| crystal | symmetry | system | functional | result |
|---|---|---|---|---|
| W2S3Se | P3m1 | - | HSE06@PBE | computed band gap 1.28 eV |
| CsLiO | Cmcm | - | PBE+U+D3 | mean electron mass 0.44 m_e |
| ordered ScIn<sub>0.5</sub>Ga<sub>0.5</sub>O<sub>3</sub> | R3 | -2.25% (0001) biaxial strain, out-of-plane dimension fixed | GGA-PBEsol | computed smallest direct gap 4.147 eV |
| Co<sub>2</sub>Ag<sub>3</sub>Cu | P2/m | at a pressure of 4.5 GPa | GGA-PBE | net moment 0.55 μB/atom |